Simulation summary

formula; case; theory; remark; atomic s spin population ρs in the PAW sphere [electrons]; p spin population ρp inside the atom's PAW sphere [electrons]; atomic d spin population ρd within the PAW radius [electrons]
a-InGaZnO₄; "In atom (neighbours O at 2.07, 2.10, 2.13, 2.20, 2.28 and 2.62 Å; nearest metal Zn at 3.02 Å; 5.27 Å from the defect) at an O vacancy (charge +1; the missing O was bonded to 1 In, 1 Ga and 1 Zn; nearest metals Zn at 1.9 Å, Ga at 2.0 Å, In at 2.6 Å, Ga at 2.6 Å and In at 2.9 Å)"; HSE06 on r²SCAN geometries; "a learned potential made the glass; it may ionize in a larger cell; this form is never the stable one in HSE06"; 0.005; 0.002; 0.001